Computed values

crystal & case & functional & remark & result \\
\hline
gaseous PbF & name: lead monofluoride & binary-encounter-Bethe (BEB) theory on G0W0 levels//ωB97X-D3(BJ) & this method missed its lab check; too low, as an outer core shell is left out & peak electron-impact TICS 5.64 Å² \\
monolayer NbOF2 (NbOI2 type) & with the ferroelectric distortion removed, ferroelectric-phase lattice kept & HSE06 on r2SCAN+rVV10 geometries & not checked against measurements & energy relative to the polar phase 30.29 meV per 8-atom cell \\
organosilicate glass (SiCOH) with CH3/Si = 1 (Si22C22O33H66 model) & reaction Si-O + H2S → Si-SH + H-O of one molecule with one Si-O bond, one 1.63 Å bond taken as typical, glass before the molecule comes: attacked Si with 3 O and 1 C neighbours, leaving O with 2 Si at an angle of 133° to the bond & r2SCAN+rVV10 & the glass is a bond-switching model & Bader atomic charge Q of the attacked silicon centre 3.15 e; AIM charge on the departing oxygen atom -1.64 e \\
the reaction H2* → 2 H* on Al/Rh-terminated RhAl(110) precovered with 8.9 CH3 per nm² & 1.01 nm² cell & optB88-vdW//rev-vdW-DF2 & not checked against measurements & reaction energy relative to isolated adsorbed species, without coadsorbate interactions -0.02 eV \\